gaseous PMe2(OSiMe3)
functional: PBE0-D3(BJ)
molecular dipole moment: 0.40 D
energy of the highest-lying occupied molecular orbital: -6.24 eV
theoretical E_gap (HOMO-LUMO): 6.02 eV
E_ZPE: 501.1 kJ/mol
standard molar entropy at 298 K: 475 J/(mol K)
strongest IR band position (harmonic): 975 cm-1

cerium-doped tetragonal-phase Hf0.5Zr0.5O2 (P42/nmc), doping level 6.25% of cation sites, polar-phase (111) in-plane lattice, ε_∥ = 0%, this phase in its lowest-energy epitaxial orientation, single quasirandom Hf15Zr15Ce2O64 supercell
functional: DFT (PBEsol)
remark: the same calculation in r2SCAN+rVV10 missed its lab check
relative energy with respect to the ferroelectric Pca2_1 film: 38.5 meV per formula unit

amorphous Ga2O3, O atom (bonded to 3 Ga; 3.39 Å from the defect) at interstitial H (charge -1; as a hydroxyl; nearest metals Ga at 2.4 Å, Ga at 2.5 Å, Ga at 2.5 Å, Ga at 2.6 Å and Ga at 2.7 Å)
functional: r2SCAN meta-GGA
remark: not checked against measurements; a learned potential made the glass; metals trap two of the electrons, and in HSE06 such forms are almost never as stable as charge +1; includes a lasting rearrangement of the glass; without the cell's charged background, about 0.2 eV higher per unit of positive charge; with the core hole its sign may differ
O 1s binding energy shift without final-state effects, relative to the O average in the defect-free film: 0.01 eV
initial-state contribution to the O 1s binding energy shift, referenced to the same atom with no defect present: 0.01 eV

an O vacancy near the interface of amorphous Al2O3 on amorphous InGaZnO4, 2.0 Å into the amorphous Al2O3 from interface 1, total charge +2, reaction: H in the O vacancy + H on a nearby anion → the vacancy + H2
functional: HISS
remark: one path at one site in one model; not checked against measurements
forward energy barrier: 1.72 eV
reverse reaction barrier: 0.49 eV
reaction energy ΔE_r (E_FS − E_IS): 1.22 eV

unsupported (011) nanosheet comprising 8 cationic layers of orthorhombic Pca21-Hf0.5Zr0.5O2, c-axis polarization, alternating hafnium and zirconium planes, H2O uptake of 1 per 37 Å² per side
functional: one-shot HSE06 on r2SCAN+rVV10 orbitals and geometries
remark: not checked against measurements
E_rel of the parent crystal (reference: bulk monoclinic P21/c): 66.1 meV per cation

cubic Al [Fm-3m], O–vacancy complex, O coordinated by 3 Al
functional: r2SCAN+rVV10 on rescaled r2SCAN geometries
remark: not checked against measurements
ZPE-uncorrected E_bind(O_i–vacancy) with attraction taken as positive: 0.13 eV
O–vacancy binding energy (relative to interstitial O, positive for attraction, with r2SCAN ZPE correction): 0.12 eV

Fm3̄m Al0.67Sc0.33N with oxygen on 12.5% of its anion sites and charge-compensating vacancies on 4.17% of its cation sites, 0 GPa, Al30Sc16N42O6 quasirandom supercell, single configuration
functional: HSE06 on r2SCAN+rVV10 geometries
remark: this method missed its lab check
theoretical energy band gap (counting any defect levels): 2.78 eV

one Ag atom on a free-standing octahedral (1T) HfSe2 monolayer missing one Se atom from the upper face and a nearest Se atom from the lower face, adatom at its binding site
functional: r2SCAN+rVV10
remark: the spin state depends on the k-mesh
Hirshfeld spin population of Ag, N↑ − N↓: 0.01 μB
total magnetic moment: 1 μB

bare (-111) surface of monoclinic HfO2, etch step HCl(g) → Cl (on 1 Hf) + H (on 1 O) (HCl splitting its H-Cl bond, starting over Hf and O), cell area 1.31 nm²
functional: r2SCAN+rVV10
change in zero-point energy from the separated reactants to the product: 0.15 eV

amorphous oxide with a metal composition of In:Ga:Zn = 1:1:4, O atom (neighbours Zn at 1.90 Å (which has 3 O), Zn at 1.97 Å (4 O), Zn at 1.98 Å (4 O), Zn at 2.25 Å (5 O); 2.46 Å from the defect) at interstitial H (charge 0; as H on metal; nearest metals Zn at 1.7 Å, In at 2.0 Å, Zn at 2.7 Å, In at 2.8 Å and Zn at 3.2 Å)
functional: r2SCAN meta-GGA
remark: a learned potential made the glass; the structure isn't a minimum in HSE06; this form is never the stable one in HSE06
local s spin magnetization inside the PAW sphere: 0.003 electrons
p spin population ρ_p inside the atom's PAW sphere: 0.110 electrons

bixbyite In2O3 [Ia-3], complex of nitrogen incorporated on the oxygen sublattice and silicon incorporated on the indium sublattice, charge 0, C1 symmetry, local vibrational mode: the 4th highest of 7 found about its light atoms
functional: r2SCAN meta-GGA
remark: the structure may be metastable in r2SCAN
mode kinetic energy fraction on the larger contributor of 2 nearby O atoms: 0.28
KE(defect Si)/KE(mode): 0.21
modal KE fraction (nearby O, lower value of 2): 0.13
fraction of the mode's kinetic energy on an O atom 1.72 Å from the defect's Si (larger fraction of 2 such atoms): 0.12
proportion of the vibrational mode's kinetic energy carried by an O neighbour 1.72 Å away from the Si of the defect (lesser share of 2 such neighbours): 0.09
tilt of the defect Si atom's oscillation direction away from ⟨110⟩: 2 degrees

C54 TiSi2(001) under a thin melt-quenched Ru layer, layer of 30 atoms per nm², mean of 2 samples, 157 Å² surface cell, with a the shortest axis and c the longest
functional: PBEsol + Boltzmann transport
remark: the same calculation in r2SCAN missed its lab check on pure metals; a learned potential made the layer; the bare face reconstructs in this cell; so thin a layer can crystallize, which makes the result depend on the cell
fraction of drift momentum lost in surface scattering, 1 - p (0 if specular): 0.626
Δρ·d per surface, thick-film limit, averaged over current directions: 10.32 μΩ cm nm
(ρ − ρ_bulk)·d per surface of a thick film, current parallel to [100]: 10.88 μΩ cm nm
(ρ − ρ_bulk)·d per surface of a thick film, current parallel to [010]: 9.76 μΩ cm nm

methyl-terminated OSG (SiCOH) with Me/Si ≈ 0.67 (Si27C18O45H54 cell), reaction Si-O + H2O → Si-OH + H-O of one molecule with one Si-O bond, breaking one 1.63 Å bond, chosen for its low saddle-point energy, between an attacked Si with 4 O ligands and a leaving O linking 2 Si at an angle of 126°
functional: r2SCAN+rVV10
remark: barely checked against measurements; the glass is a bond-switching model; probably about 0.2 eV too low, to judge by coupled cluster on molecules
E_TS (vs. free gas + empty glass): 0.83 eV
energy barrier relative to the most stable pre-reaction complex at the bond: 1.31 eV

(110) superlattice composed of the perovskites SrTiO3 and BaTiO3, 1 and 1 cation planes in turn, stress-free, space group Pm, pseudocubic axes a ≤ b, single domain at 0 K and fixed strain
functional: r2SCAN+rVV10 with PBEsol's Born charges and ε∞
remark: this method missed its lab check; the cell is polar, so this may be a frozen ferroelectric's response; omits the quantum motion that keeps real SrTiO3 non-polar
average total (electronic + ionic) dielectric constant: 158
zero-frequency relative permittivity along the layer normal: 62.8
ε_s along a: 82.7
total (electronic + ionic) dielectric constant along b: 82.7
c-axis static dielectric constant: 310

amorphous oxide with a metal composition of In:Ga:Zn = 2:2:1, O atom (bonded to 1 In, 2 Ga and 1 Zn at 1.87 to 2.39 Å), melt-quench model no. 6, without defects
functional: r2SCAN with semicore states
remark: such values missed their lab check; a learned potential made the glass
NQCC C_Q for ¹⁷O: 3.77 MHz

am-Al2O3 with a surface OH concentration of 7.2 per nm², intact adsorbed HfI4, adsorbed at a surface density of 0.90 × 10¹⁴ per cm²
functional: r2SCAN on r2SCAN+rVV10 geometries
remark: one small patch, and a learned potential made the glass; the surface is metastable, as it has a lower form; a bond of the surface opens
vacuum level with the adsorbate relative to that of the adsorbate-free surface: 1.74 eV

cubic AlSb [F-43m], nitrogen incorporated on the antimony sublattice, dopant-favourable growth limit, (Δμ_N, Δμ_Sb) = (-3.35, -0.48) eV with respect to the elements
functional: r2SCAN+rVV10 with HSE06 band edges
remark: an unsure finite-size correction; not checked against measurements
E_f(q = -3, E_F = E_VBM): 8.55 eV

W(110) (clean surface), reaction HfCp2Me2 → C12H15Hf* + H* (by C-H scission; HfCp2Me2 = bis(cyclopentadienyl)dimethylhafnium), 1.13 nm² surface unit cell, gas-phase pressure of 10 Pa
functional: transition-state theory on optB88-vdW//r2SCAN+rVV10
remark: r2SCAN+rVV10 missed its lab check on sticking probabilities; a higher saddle may lie on the way; a lower path may exist; the adsorbed molecule has a nearly broken bond; with estimated vibrations
Arrhenius activation energy of the surface reaction starting from the adsorbed state at 250 °C: 2.21 eV
log10(k/s⁻¹) from the adsorbed state at 250 °C: -7.9

TaI4(ads) → TaI3(ads) + I(ads) on Si-terminated TaSi2(10-12)
functional: RPBE//rev-vdW-DF2
energy barrier for the surface reaction from the adsorbed initial state: 0.00 eV

amorphous oxide with a metal composition of In:Ga:Zn = 1:2:1, O atom (bonded to 2 In and 1 Ga; 3.37 Å from the defect) at interstitial H (charge -1; as a hydroxyl; nearest metals Ga at 2.4 Å, In at 2.5 Å, Ga at 3.0 Å, In at 3.3 Å and Ga at 3.3 Å)
functional: HSE06 on r2SCAN geometries
remark: such values missed their lab check; a learned potential made the glass; metals trap two of the electrons, and in HSE06 such forms are almost never as stable as charge +1; includes a lasting rearrangement of the glass
NQCC C_Q for ¹⁷O: 5.73 MHz

atomic N adsorbed on Si-terminated CoSi2(111) precovered with 16.1 Si per nm², A = 1.12 nm²
functional: rev-vdW-DF2
remark: the surface itself rearranges
shortest N-Si distance (adsorbate N, surface Si): 1.87 angstrom

the reaction SiN* → N* + Si* on Mo(321)
functional: harmonic transition-state theory on optB88-vdW//rev-vdW-DF2
remark: the same calculation in rev-vdW-DF2 missed its lab check on barriers; the barrier may be too low, as DFT didn't follow the whole path
log10 of the forward rate constant in s⁻¹ at 200 °C: 8.6
log10 of the forward rate constant in s⁻¹ at 300 °C: 9.4
log10 of the forward rate constant in s⁻¹ at 400 °C: 9.9
log10 k_b (s⁻¹ per site, unit coverages) at 300 °C: 5.5

Si–N bond-breaking reaction between OH⁻ and a cluster mimicking silicon nitride (Si(NHSiH3)3-NH2) under aqueous conditions, 3 additional explicit H₂O, etchant at 1 mol L⁻¹, associative reaction path
functional: r2SCAN-D4/SMD//B3LYP-D4
remark: this method missed its lab check; the change with temperature is unreliable; ωB97M-V's Si-N barriers are far below those from measured etch rates
log10 of the per-bond transition state theory rate in s⁻¹ at 80 °C in 1 M etchant: 3.7

one Cr atom on free-standing monolayer 1H-MoS2 with a 21.8° tilt boundary of pentagons and heptagons, with S-S bonds
functional: HSE06+rVV10 on r2SCAN+rVV10 geometries
remark: not checked against measurements; a trap on the path costs more to leave; assumes that the spin changes freely; leaving the opening costs more
activation energy for penetration of the sheet from the site where it lands: 0.22 eV

gaseous MoI, name: molybdenum monoiodide
functional: ωB97M-V//ωB97X-D3(BJ)
remark: not checked against measurements
EA (adiabatic): 1.38 eV

3:1:2 amorphous In-Ga-Zn oxide (In:Ga:Zn atomic ratio)
functional: r2SCAN meta-GGA
remark: a learned potential made the glass
percentage of 3-coordinated Zn: 1 %
percentage of 4-coordinated Zn: 77 %
percentage of 5-coordinated Zn: 20 %
percentage of 6-coordinated Zn: 2 %

S substituting for Ni at the Σ5 (210)[001] symmetric tilt grain boundary in fluorite NiSi2, one solute atom per 1.30 nm²
functional: DFT (PBEsol)
remark: not checked against measurements
energy change on moving the solute from a substitutional site in bulk NiSi2 to the most stable segregation site: -2.38 eV

the transition state of the gas-phase reaction SiCl(CH3)3 + cyclo[NHSiH2NHSiH2] → Si(CH3)3(cyclo[NSiH2NHSiH2]) + HCl, singlet path; second reactant: a molecular model of a silazane ring of two Si; surface modeled: silicon nitride
functional: ωB97X-D3(BJ)
interatomic distance R(Si-Cl) of the cleaving bond: 2.39 angstrom
MBO of the breaking Si–Cl bond: 0.69
interatomic distance R(H-N) of the cleaving bond: 1.02 angstrom
MBO of the breaking H–N bond: 0.85
r(Si–N) for the bond being formed: 2.02 angstrom
forming-bond Si-N Mayer BO: 0.63

the reaction SiH4* → SiH3* + H* on Ni/Si-terminated NiSi(111)
functional: RPBE//rev-vdW-DF2
remark: the saddle is mainly another motion than the bond's breaking
energy of the activated complex relative to the reactant in the gas phase: 0.38 eV

gas-phase ion-pair formation e⁻ + IrCp(PMe3) → IrCp⁻ + PMe3⁺ + e⁻
functional: PBE0-D3(BJ)//ωB97X-D3(BJ)
remark: not checked against measurements
0 K thermochemical threshold energy: 9.47 eV

amorphous SiO2 film surface with an areal OH density of 4.1/nm², reaction [C2H3O2]* + Mo(CO)6 → [C2H3O2]Mo(CO)5* + CO at a full inhibitor layer of acetic acid (bound by AcOH + OH* → C2H3O2* + H2O; 3.4 per nm²), less one molecule per cell,, 1.45 nm² surface unit cell, gas-phase pressure of 10 Pa
functional: transition-state theory on r2SCAN+rVV10
remark: not checked against measurements; one patch of a glass that a learned potential made; the slab has a lower form; with estimated vibrations
log10 of the prefactor of the reaction from the adsorbed state in s⁻¹ at 250 °C: 13.4
log10(k/s⁻¹) from the adsorbed state at 250 °C: -0.7

Si(100)-2×1 saturated with one OH and one H per dimer (OH groups aligned on one side of the row), band of the O-H stretch of OH bonded to Si (2 modes per cell) at the reacting site before the step O-H* + MoO2Cl2 → O-MoO2Cl* + HCl, simulation cell of 1.2 nm²
functional: r2SCAN+rVV10
mean harmonic wavenumber weighted by IR intensity: 3785 cm-1
0→1 transition wavenumber (Morse oscillator estimate): 3596 cm-1
harmonic wavenumber ν̃ of the deuterated analogue (D instead of H): 2756 cm-1